Calculated properties

ordered Ga0.2Al0.8As0.8P0.2 in I-4, no. 82 | DFT-r2SCAN (remark: doubtful: it includes the strain energy of another functional's geometry) | energy of mixing ΔE_mix (reference states: GaAl4As5 and GaAl4P5, both in space group I-4): -0.515 meV/atom
GaAl4As2P3 in P1 | DFT-r2SCAN (remark: doubtful: it includes the strain energy of another functional's geometry) | energy of mixing ΔE_mix (reference states: GaAl4As5 and GaAl4P5, both in space group I-4): 5.839 meV/atom
GaAl4AsP4 in I-4 | DFT-PBE (remark: doubtful: it includes the strain energy of another functional's geometry) | energy of mixing ΔE_mix (reference states: GaAl4As5 and GaAl4P5, both in space group I-4): 6.027 meV/atom